[DFT-PBEsol] Mo(110) with 0.5 ML O in threefold hollows, (2×1), band of the antisymmetric Mo-N stretch of NH2 bonded to two Mo (one mode per cell) at the reacting site after the step NH3 → NH2* + H* (NH3 dissociates at a bond to H), A_cell = 1.1 nm² (remark: the product may have lower forms): mean length of the stretching bonds = 2.150 Å
[rev-vdW-DF2] α-cristobalite SiO2(101) with 4.9 single silanols per nm², band of the C-O stretch of O bonded to C and Hf (mixed with the rock of CH3 bonded to C; the lower in wavenumber of 2 such; 2 modes per cell) at the reacting site after the step O-H* + Hf(OiPr)4 → O-Hf(OiPr)3* + iPrOH, 1.6 nm² cell (remark: the product may have lower forms): mean length of the stretching bonds = 1.433 Å
[rev-vdW-DF2] Si0.5Ge0.5(100) in which the dimer Si carries OH and the dimer Ge carries H, alternating sides along the row, band of the Ge-H stretch of GeH bonded to three Si (one mode per cell) at the reacting site before the step O-H* + HfCl4 → O-HfCl3* + HCl, A_cell = 1.2 nm² (remark: one random arrangement of the alloy): mean length of the stretching bonds = 1.558 Å
[DFT-PBEsol] Ru(0001) with hcp-site O at one-quarter-monolayer coverage in a (2×2) arrangement, band of the C-C stretch of CH bonded to two C and Pt (mixed with the bend of CH bonded to two C and Pt; C-C stretch of CH2 bonded to C and Ru; the 4th highest in wavenumber of 4 such; one mode per cell) at the reacting site after the step Pt(MeCp)Me3 → C9H15Pt* + H* (Pt(MeCp)Me3 dissociates at a C-H bond of the ring's methyl), A_cell = 1.0 nm² (remark: the product may have lower forms): mean length of the stretching bonds = 1.428 Å
[DFT-PBEsol] H-terminated Ge(111) (one H per surface Ge atom), band of the symmetric C-H stretch of CH3 bonded to N (6 modes per cell) at the reacting site after the step Ge-H* + Hf(NMe2)4 → Ge-Hf(NMe2)3* + HNMe2, A_cell = 1.2 nm² (remark: the product may have lower forms): mean length of the stretching bonds = 1.111 Å
[rev-vdW-DF2] hydroxylated monoclinic HfO2(-111), with 2.3 terminal OH and 2.3 bridging OH per nm², band of the Si-O stretch of O bonded to three Hf and Si (one mode per cell) at the reacting site after the step O-H* + SiCl4 → O-SiCl3* + HCl, 1.3 nm² cell (remark: the product may have lower forms): mean length of the stretching bonds = 1.839 Å
[r2SCAN+rVV10] amorphous InGaZnO4 with a surface OH density of 6.9 nm⁻², band of the Ga-O stretch of OH bonded to Ga (the higher in wavenumber of 2 such; one mode per cell) at the reacting site before the step O-H* + TiCl4 → O-TiCl3* + HCl, A_cell = 1.2 nm² (remark: one small patch, and a learned potential made the glass): mean length of the stretching bonds = 1.789 Å, Cartesian force constant between the bond's two atoms (along the bond) = 19.8 eV/Å²
[rev-vdW-DF2] diamond (111) face with all top-layer carbon atoms singly terminated by hydrogen, band of the antisymmetric C-H stretch of CH3 bonded to N (the lower in wavenumber of 2 such; 6 modes per cell) at the reacting site after the step C-H* + Hf(NMe2)4 → C-Hf(NMe2)3* + HNMe2, A_cell = 0.9 nm² (remark: the product may have lower forms): mean length of the stretching bonds = 1.111 Å
[rev-vdW-DF2] hydroxylated α-Al2O3(0001) (15.3 bridging OH/nm²), band of the C-C stretch of CH bonded to two C (mixed with the bend of CH bonded to two C; the highest in wavenumber of 3 such; 2 modes per cell) at the reacting site after the step O-H* + SiPh(OMe)3 → O-SiPh(OMe)2* + MeOH, A_cell = 1.4 nm² (remark: the product may have lower forms): mean length of the stretching bonds = 1.400 Å
[DFT-PBEsol] NH2/NH-terminated β-Si3N4(0001) (6.0 NH2 nm⁻², 6.0 NH nm⁻²), band of the N-H stretch of NH bonded to two Si (one mode per cell) at the reacting site after the step N-H* + HfCl4 → N-HfCl3* + HCl, A_cell = 1.5 nm² (remark: the product may have lower forms): mean length of the stretching bonds = 1.025 Å
[r2SCAN+rVV10] uncovered (111) face of aluminum, band of the Mo-F stretch of F bonded to Al and Mo (the 3rd highest in wavenumber of 3 such; one mode per cell) at the reacting site after the step MoF6 → MoF5* + F*, A_cell = 1.1 nm² (remark: the product may have lower forms): mean length of the stretching bonds = 2.178 Å, Cartesian force constant between the bond's two atoms (along the bond) = 4.1 eV/Å²
[rev-vdW-DF2] Si(100)-(2×1), with one H on each dimer atom, band of the O-C stretch of CH3 bonded to O (the lower in wavenumber of 2 such; one mode per cell) at the reacting site after the step Si-H* + Hf(OMe)4 → Si-Hf(OMe)3* + MeOH, 1.2 nm² cell (remark: the product may have lower forms): mean length of the stretching bonds = 1.406 Å
[r2SCAN+rVV10] uncovered (111) face of rhodium, band of the symmetric Rh-Si stretch of SiH bonded to Cl and two Rh (mixed with the Si-Cl stretch of Cl bonded to Rh and Si; one mode per cell) at the reacting site before the step SiH2Cl* → SiH2* + Cl* (earlier: SiH2Cl2 dissociates at its bond to Cl), A_cell = 1.0 nm²: mean length of the stretching bonds = 2.278 Å, Cartesian force constant between the bond's two atoms (along the bond) = 9.1 eV/Å², share of the named motion in the band = 53 %
[rev-vdW-DF2] bare W(110), band of the symmetric W-C stretch of C bonded to O and three W (mixed with the skeletal bend at C bonded to O and three W; one mode per cell) at the reacting site after the step Ru(dmbd)(CO)3 → Ru(dmbd)(CO)2* + CO* (dmbd = 2,3-dimethylbutadiene), 1.1 nm² cell (remark: the product may have lower forms): mean length of the stretching bonds = 2.149 Å
[rev-vdW-DF2] GaN(10-10), with one NH2 on each top Ga and one H on each top N, band of the N-H stretch of weakly hydrogen-bonded NH bonded to three Ga (one mode per cell) at the reacting site after the step N-H* + SiMe3(NMe2) → N-SiMe3* + HNMe2, 1.0 nm² cell (remark: the product may have lower forms): mean length of the stretching bonds = 1.032 Å